C₂H₁₀N₂O₈P₂Zn₂ (C2/c, #15) by r2SCAN+rVV10 -> average Bader volume of N 12.6 Å³, average Bader volume of H 3.6 Å³, average Bader volume of Zn 10.7 Å³, average Bader volume of C 8.0 Å³, average Bader volume of P 2.8 Å³, average Bader volume of O 16.1 Å³
BaAuIn₂Si (I4mm, #107) by r2SCAN -> shear modulus G 28.3 GPa, modulus of elasticity 73.3 GPa, negative ratio of transverse to axial strain 0.29, mass per unit volume 7.79 g cm⁻³, modulus of hydrostatic compression 59.2 GPa, universal elastic anisotropy (AU) 0.48
NaIn3I8 (C2/m) by r2SCAN+rVV10 -> mean net atomic charge of Na from Bader analysis 0.86 e, mean net atomic charge of In from Bader analysis 1.00 e, mean net atomic charge of I from Bader analysis -0.48 e
Pt₈Zn₂Sb (C2/m, #12) by r2SCAN -> E_f -0.27 eV per atom
C₂H₈N₈O₆Sr (C2/c, #15) by r2SCAN+rVV10 -> me* 23.00 m0
ScAu₂Sb (P4/mmm, #123) by r2SCAN -> C11 141 GPa, C12 99.2 GPa, C13 90.7 GPa, C33 111 GPa, C44 24.4 GPa, C66 38.3 GPa
RbTl₂MnI₆ (P1, #1) by r2SCAN+U+rVV10 -> volume per atom 41.5 Å³ per atom
Sc₂MgAu₄Zn (R3̄m, #166) by r2SCAN -> shear modulus G 26.0 GPa, modulus of elasticity 72.4 GPa, negative ratio of transverse to axial strain 0.39, mass per unit volume 11.3 g cm⁻³, modulus of hydrostatic compression 114 GPa, universal elastic anisotropy (AU) 1.1
WMo₂O₆ (P4₂/mnm, #136) by r2SCAN+U -> in-plane (ab) electron effective mass 1.0 m0, electron effective mass along c 1.1 m0
Ba2MgRuO6 (Fm-3m) by r2SCAN -> minimum ruthenium–oxygen bond distance d_min 1.93 angstrom, minimum magnesium–oxygen bond distance d_min 2.10 angstrom, minimum barium–oxygen bond distance d_min 2.85 angstrom
C9H6F3NOS (P21) by r2SCAN+rVV10 shifted to the HSE06 gap -> static refractive index n(0) 1.76, high-frequency dielectric constant ε∞ 3.09, n(589 nm) 1.81, Δn(λ → ∞) 0.300, birefringence value (Δn) at λ = 589 nm 0.347, V-number 20
B19 MoIr (Pmma) by r2SCAN -> resistivity–mean free path product along the worst axis 8.20 ×10⁻¹⁶ Ω m²
Na₂AgF₄ (P2₁/c, #14) by r2SCAN -> ratio of bulk to shear moduli (K/G) 2.68, speed of longitudinal sound waves 4.12 km/s, sound velocity vT (shear mode) 2.06 km/s, average sound speed v_avg 2.31 km/s, Debye temperature TD 288 K, minimum lattice contribution to the thermal conductivity 0.81 W/m-K
Fe4Al3Si (P4/mmm) by r2SCAN -> plasma energy 2.85 eV, rms Fermi velocity ⟨v_F²⟩^(1/2) 3.17 ×10⁵ m/s, bulk resistivity × electron mean free path 20.8 ×10⁻¹⁶ Ω m², minimum unscreened plasma frequency 1.70 eV, largest principal plasma frequency 3.28 eV, ρ × λ (best axis) 15.4 ×10⁻¹⁶ Ω m²
La₄Bi₂S₉ (Pnma, #62) by r2SCAN+rVV10 shifted to the HSE06 gap -> calculated onset energy in excess of the band gap Eg 0.56 eV, direct absorption onset at α = 10 μm⁻¹ 2.88 eV, direct absorption coefficient at 589 nm 0.30 per μm, maximum theoretical PV efficiency for a 0.5-micrometer-thick absorber (direct absorption only) 13.7 %
rhombohedral barium titanium oxide by GW (G₀W₀@r2SCAN) -> calculated energy gap 4.25 eV; vs expt.: BaTiO3 (P4mm): band gap 3.1 eV (single crystal)